Within PBE+D3(BJ), SbPS4 in P3m1 is found to have a calculated band gap of 0.00 eV.